Calculated properties

Within PBEsol, the (010) MgCd3S2Se2 surface (Cm, monoclinic) (4.2 Å film) is found to have an electron affinity of 3.8 eV.

the (0001) Sr3GaN3 surface (P6_3/m, hexagonal) (13.4 Å film) was studied in HSE06@PBE, where its electron affinity equals 2.6 eV.

Within PBEsol, the (110) Ge-IV surface (7.4 Å film, hydrogen-capped) is found to have an electron affinity of 3.9 eV.

the (010) SnGeTe2 surface (Cm, monoclinic) (8.5 Å film) was studied in LDA, where its electron affinity equals 4.3 eV.

A 2D sheet of Sn4SO3 was studied in PBE (remark: doubtful), where its electron affinity equals 3.3 eV.

A sheet of BiSbSe2I2 (P21/m) (2 layers) was studied in PBE+D4, where its electron affinity equals 4.3 eV.

A (110) film of HgTe (about 7 Å thick, with Se for the outermost Te) was studied in PBEsol+D3(BJ), where its electron affinity equals 4.9 eV.

Within r²SCAN, a sheet of Ge2PBr is found to have an electron affinity of 4.3 eV.

Within PBEsol, the (001) B1 AgCl surface (16.3 Å film) is found to have an electron affinity of 4.5 eV. In the lab, AgCl (Fm-3m) shows an electron affinity of 3 eV.

Within r²SCAN, a 2D sheet of Bi3SbO4Br4 (remark: doubtful) is found to have an electron affinity of 4.6 eV.

Within LDA, a sheet of MoSSe (Cm) (2 layers) is found to have an electron affinity of 4.2 eV.

Within LDA, the (0001) β-Si3N4 surface (4.4 Å film) is found to have an electron affinity of 4.9 eV. In the lab, Si3N4 (amorphous) shows an electron affinity of 2 eV.

Within HSE06@PBE, a sheet of Sb2Te2S is found to have an electron affinity of 4.0 eV.

Within HSE06@PBE, the (11-20) NaTaN2 surface (R-3m, rhombohedral) (7.8 Å film) is found to have an electron affinity of 2.3 eV.

Within PBEsol, the (100) surface of GaAlWO6 (P-421m) (4.6 Å film) is found to have an electron affinity of 5.2 eV.

Within r²SCAN, the (010) monoclinic NaOH surface (8.4 Å film) is found to have an electron affinity of 1.2 eV.

Within r²SCAN, the (100) Ga2AlAsSb2 surface (Imm2, orthorhombic) (6.4 Å film) is found to have an electron affinity of 4.7 eV.

A sheet of GeBi2Te4 (R-3m) (2 layers) was studied in LDA, where its electron affinity equals 4.4 eV.

Within PBEsol, the (100) LaTeF surface (P4/nmm, tetragonal) (4.3 Å film) is found to have an electron affinity of 3.4 eV.

Within HSE06, the (11-20) surface of Zn2AsBr (R3m) (6.1 Å film) is found to have an electron affinity of 3.5 eV.

Within HSE06@PBE, a 2D sheet of Bi2Br2ClI3 (remark: doubtful) is found to have an electron affinity of 3.9 eV.

The (100) surface of orthorhombic Cu2GeSe3 (Imm2) (4.0 Å film) was studied in r²SCAN, where its electron affinity equals 4.1 eV.

the (001) rutile SnO2 surface (P4_2/mnm, tetragonal) (4.9 Å film) was studied in r2SCAN+rVV10, where its electron affinity equals 5.8 eV. When SnO2 (P42/mnm) is measured, the electron affinity is 4.8 eV.

the (10-10) BaSr2O3 surface (P-3m1, trigonal) (9.6 Å film) was studied in PBE, where its electron affinity equals 2.1 eV.